Simulation summary

At the DFT (r2SCAN) level, FeCo3AlSi in P3m1 shows a formation energy per atom of -0.5 eV atom⁻¹.